Zr3NbIn2C2 in #156 was studied in LDA, where its electronic density of states near the Fermi level (within about 0.2 eV) equals 0.364 states/eV per atom.

TiMnCrO6 in #149 (shear strain of +2.4% between the [0001] and [1-100] directions) was studied in PBEsol (remark: not the ground state), where its electronic density of states near the Fermi level (within about 0.2 eV) equals 0.429 states/eV per atom, its near-E_F spin polarization equals 99.89 %, its largest single-site spin moment (m_max) equals 2.633 μB, its E_strain equals 2.523 meV atom⁻¹ and its shear component of the stress tensor equals 3.569 GPa.

Within LDA, AgLaPt2Al2 in P-3m1 is found to have an electronic density of states near the Fermi level (within about 0.2 eV) of 0.533 states/eV per atom.

Within r2SCAN, Cu3Au-type Ni3In (shear strain of +4.5% between the [001] and [110] directions) is found to have an electronic density of states near the Fermi level (within about 0.2 eV) of 0.697 states/eV per atom, a Fermi-surface average of v_F of 2.952 10⁵ m/s, a near-E_F spin polarization of -63.49 %, a largest single-site spin moment (m_max) of 0.356 μB, an E_strain of 9.010 meV atom⁻¹ and a shear component of the stress tensor of 4.998 GPa.

Within HLE17, PtPdGe2 in Pmn21 is found to have an electronic density of states near the Fermi level (within about 0.2 eV) of 0.282 states/eV per atom.

In5AgCu in #107 was studied in PBEsol, where its electronic density of states near the Fermi level (within about 0.2 eV) equals 0.434 states/eV per atom.

Within r2SCAN, InAl3N2As2 in Cm (remark: doubtful: the average over energy may be far from the value at the Fermi level itself, and can even change the other way) is found to have an electronic density of states near the Fermi level (within about 0.2 eV) of 0.043 states/eV per atom.

Within r2SCAN+SOC, AuNi2InSn4 in P-3m1 (+1% biaxial strain in the (11-20) plane, other dimensions held) is found to have an electronic density of states near the Fermi level (within about 0.2 eV) of 0.414 states/eV per atom.